First-principles data

[r2SCAN] WPt3Cu2(110) surface (P4/mmm), film thickness 7.8 Å: ⟨d_NN⟩ = 2.621 Å, slab thickness between the outermost nuclei = 5.904 Å, min. internuclear distance = 2.574 Å
[r2SCAN] Sc2ZrN2(11-20) surface (R-3m), film thickness 9.6 Å: ⟨d_NN⟩ = 2.146 Å, slab thickness between the outermost nuclei = 8.133 Å, min. internuclear distance = 2.015 Å